DFT results

[r2SCAN] Mg2MnTaN4 (P2/m): magnetisation = 0.55 T, spin polarisation at Fermi level = 45 %
[r2SCAN+rVV10] HgP₂ (R3m): distance to the next valence band = 1.92 eV